[PBEsol] InGaAl3As5 (space group Cm, monoclinic): lowest optical phonon frequency at Γ (imaginary shown as negative) = 53.55 cm-1
[PBEsol] Pd3Cu7 (space group C2/m, monoclinic): lowest optical phonon frequency at Γ (imaginary shown as negative) = 80.19 cm-1
[PBEsol] ZrTa2 (space group P63/mmc): lowest optical phonon frequency at Γ (imaginary shown as negative) = 60.91 cm-1
[PET-OMAD-S (machine-learned potential)] ScZrZn2 (space group P4/mmm): lowest optical phonon frequency at Γ (imaginary shown as negative) = 137.8 cm-1
[EAM (force field)] Pt2Ag5 (space group C2/m): lowest optical phonon frequency at Γ (imaginary shown as negative) = 78.55 cm-1
[PET-OMat-S (machine-learned potential)] Ni5O8 (space group C2/m, monoclinic) (remark: not the ground state): lowest optical phonon frequency at Γ (imaginary shown as negative) = 181.2 cm-1
[PBEsol] Mg6Ga5Al (space group Immm, orthorhombic): lowest optical phonon frequency at Γ (imaginary shown as negative) = 58.57 cm-1
[PET-MAD-S 1.6 (machine-learned potential)] Ra2TeH2 (space group I4/mmm, tetragonal): lowest optical phonon frequency at Γ (imaginary shown as negative) = 54.26 cm-1
[PBEsol] Ti4VGa3 (space group I4/mcm, tetragonal): lowest optical phonon frequency at Γ (imaginary shown as negative) = 88.91 cm-1
[PET-OMat-S (machine-learned potential)] CaZn2GaSi (space group I-4m2, tetragonal): lowest optical phonon frequency at Γ (imaginary shown as negative) = 59.15 cm-1
[PBEsol] La3GeS2 (space group Immm): lowest optical phonon frequency at Γ (imaginary shown as negative) = 95.13 cm-1
[PBEsol] TiNbWAl (space group F-43m): lowest optical phonon frequency at Γ (imaginary shown as negative) = 158.5 cm-1
[PET-OMat-S (machine-learned potential)] Co2Ni3 (space group R-3m, rhombohedral): lowest optical phonon frequency at Γ (imaginary shown as negative) = 89.21 cm-1
[PET-OMat-S (machine-learned potential)] CrCo2 (space group Cmcm, orthorhombic): lowest optical phonon frequency at Γ (imaginary shown as negative) = 129.6 cm-1
[SevenNet-l3i5 (machine-learned potential)] Nb2MoCo (space group Fm-3m, cubic): lowest optical phonon frequency at Γ (imaginary shown as negative) = -82.24 cm-1
[PBEsol] MgY2S3 (space group P-3m1): lowest optical phonon frequency at Γ (imaginary shown as negative) = 124.6 cm-1
[PBEsol] ZnGa4Al5 (space group P2/m, monoclinic): lowest optical phonon frequency at Γ (imaginary shown as negative) = 31.22 cm-1
[EAM (force field)] Ti2TaCo3 (space group P4/mmm, tetragonal) (remark: doubtful: it relaxed to a cell whose proportions differ from the given one's by over 8%): lowest optical phonon frequency at Γ (imaginary shown as negative) = 96.40 cm-1
[PET-OMAD-S (machine-learned potential)] CaMg2Y3 (space group P4/mmm, tetragonal): lowest optical phonon frequency at Γ (imaginary shown as negative) = 69.03 cm-1
[PET-OMAD-S (machine-learned potential)] ordered Sn0.5Ge0.25Si0.25 (space group Pm, monoclinic): lowest optical phonon frequency at Γ (imaginary shown as negative) = 26.53 cm-1
[PET-MAD-S 1.6 (machine-learned potential)] SrMg2InSn (space group I4mm, tetragonal): lowest optical phonon frequency at Γ (imaginary shown as negative) = 67.98 cm-1
[PBEsol] Y6C2N (space group C2/m): lowest optical phonon frequency at Γ (imaginary shown as negative) = 104.9 cm-1
[SevenNet-l3i5 (machine-learned potential)] La6GaSb2 (space group P-62m, hexagonal): lowest optical phonon frequency at Γ (imaginary shown as negative) = 39.78 cm-1
[SevenNet-0 (machine-learned potential)] Co2NiGa3 (space group P-3m1, trigonal): lowest optical phonon frequency at Γ (imaginary shown as negative) = 65.16 cm-1
[MACE-MPA-0 (machine-learned potential)] Rh3Cu (space group R-3m, rhombohedral): lowest optical phonon frequency at Γ (imaginary shown as negative) = 85.70 cm-1
[PET-OMat-S (machine-learned potential)] TlNiGaF6 (space group P312, trigonal): lowest optical phonon frequency at Γ (imaginary shown as negative) = 50.07 cm-1
[PBEsol] TiNbGe (space group I4/mmm, tetragonal): lowest optical phonon frequency at Γ (imaginary shown as negative) = 114.0 cm-1
[PET-OMat-S+D3(BJ) (machine-learned potential)] MoReS4 (space group Pm): lowest optical phonon frequency at Γ (imaginary shown as negative) = 76.37 cm-1
[MACE-MPA-0 (machine-learned potential)] Cr4AuGeC2 (space group P-6m2, hexagonal): lowest optical phonon frequency at Γ (imaginary shown as negative) = 46.99 cm-1
[PET-OMat-S+D3(BJ) (machine-learned potential)] CuInTe2 (space group Pmn21): lowest optical phonon frequency at Γ (imaginary shown as negative) = 32.45 cm-1
[PET-OMat-S (machine-learned potential)] Pt8Ni (space group I4/mmm): lowest optical phonon frequency at Γ (imaginary shown as negative) = 82.07 cm-1
[PBEsol] MgLaPt4Al2 (space group R-3m): lowest optical phonon frequency at Γ (imaginary shown as negative) = 63.13 cm-1